Calculated properties

Q: What does r2SCAN meta-GGA give for Sr<sub>5</sub>Nb<sub>4</sub>O<sub>15</sub> (P-3c1)?
A: The rms atomic displacement of strontium per Cartesian direction at 298 K is 0.089 Å, the rms atomic displacement of niobium per Cartesian direction at 298 K is 0.060 Å and the rms atomic displacement of oxygen per Cartesian direction at 298 K is 0.096 Å.